La2Pd6Sn (P-3), neutral native palladium interstitial, 27 atoms per supercell; HSE06 (remark: doubtful: the average over energy may be far from the value at the Fermi level itself, and can even change the other way); density of states within about 0.4 eV of the Fermi energy: 0.413 states/eV per atom
Hf5TaC2 (P3m1), neutral carbon vacancy (next to 6 Hf), 32-atom supercell, referenced to the pure elements; r²SCAN+D3(BJ)-ATM; formation enthalpy: 2.63 eV